formula & symmetry & method & volume [Å³/atom] \\
\hline
KScTe4 & P4/nbm & PET-OMat-S (machine-learned potential) & 32.9 \\
Rh5TlAl4 & P4/mmm & r²SCAN & 14.1 \\
CaMgPb2P4 & C2 & r²SCAN & 28.7 \\
SrZnSn2 & Cmcm & GGA-PBEsol & 26.6 \\